Computed values

compound & space group & system & functional & remark & result \\
\hline
Ga$_2$Pt$_4$ScMg & Amm2 & on the lattice of MgScPt4Si2 & optB88-vdW & - & calculated energy gap 0.00 eV \\
Co7RhNi2 & P3m1 & - & DFT-r2SCAN & - & volume 11.1 A^3/atom \\
NiKSbBr$_2$Cl$_4$ & C2 & - & DFT-PBEsol & - & wavenumber of the lowest-lying optical phonon at the Brillouin zone centre (negative if imaginary) 10.75 cm-1 \\
ordered AgSn$_{0.5}$Ge$_{0.5}$SiP$_3$ & P1 & P1 order with 50% unlike pairs & PET-MAD-S 1.6 (machine-learned potential) & - & volume 21.0 A^3/atom \\
MoHfPtS$_6$ & P3m1 & - & r2SCAN+rVV10 & - & E$_{form}$ -1.00 eV/atom \\
CH$_4$N$_2$Se & Pmc2$_1$ & - & HSE06+D3 & doubtful: two programs disagree under rVV10 & unit cell dimension c 7.712 Å \\
ordered PbSn$_{0.5}$Si$_{0.5}$As$_2$ & I$\bar{4}$2m & - & PET-MAD-S 1.6 (machine-learned potential) & - & elastic tensor component C$_{11}$ 37.03 GPa; elastic tensor component C$_{12}$ 37.17 GPa; elastic tensor component C$_{13}$ 41.91 GPa; elastic tensor component C$_{33}$ 88.43 GPa; elastic tensor component C$_{44}$ -44.41 GPa \\
Al$_7$Ti & Fm$\bar{3}$m & +2% biaxial strain in the (001) plane & OFR2 & - & volume 16.1 A^3/atom \\
NTe & Cmcm & started as P21/c & rev-vdW-DF2 & doubtful: two programs disagree under rev-vdW-DF2 & volume 18.8 A^3/atom \\
MoV$_2$Si & Ama2 & - & TASK & - & mean density of states in a window of roughly ±0.2 eV centred on E$_F$ 0.667 states/eV per atom \\
Pd$_5$NiSi$_3$ & I$\bar{4}$m2 & - & PET-OMat-S (machine-learned potential) & - & wavenumber of the lowest-lying optical phonon at the Brillouin zone centre (negative if imaginary) 77.49 cm-1 \\
RuO4 & C2/c & -2% biaxial strain in the (100) plane & rev-vdW-DF2 & - & effective mass of electrons 2.39 m_0 \\
Pb$_3$Ge$_6$C & R3m & on the lattice of Sn3Ge6C & EV93 & - & mean density of states in a window of roughly ±0.2 eV centred on E$_F$ 0.310 states/eV per atom \\
HgLi$_2$SiS$_2$Se$_2$ & Fmm2 & - & DFT-HSE06 & - & calculated minimum vertical band gap 2.574 eV \\
SnZnSc$_2$N$_4$ & Pm & - & PET-OMAD-S (machine-learned potential) & - & volume 13.8 A^3/atom \\
LaAsO4 & I41/amd & -2% biaxial strain in the (001) plane & DFT-PBEsol & doubtful: two programs disagree under PBEsol & strain energy per atom 7.484 meV atom⁻¹ \\